Task: estimate the hybrid DFT (HSE06) result for yttrium on the silicon site in 4H-SiC (P6₃mc, No. 186) (4H polytype, charge 0, spin 1/2, on the quasi-cubic site of Si, about Cs symmetry, nucleus: C with 4 Si at 1.86 to 1.89 Å, 2.91 Å from the atom with the most spin, mean of 2 alike).
Answer: ¹³C isotropic hyperfine parameter a_iso 3.40 MHz, ¹³C anisotropic hyperfine parameter b (A∥ = a + 2b) 1.89 MHz, atomic spin population (Voronoi partitioning) 0.013 electrons, local s-channel spin population (PAW-sphere projection) 0.001 electrons and local p-channel spin population (PAW-sphere projection) 0.008 electrons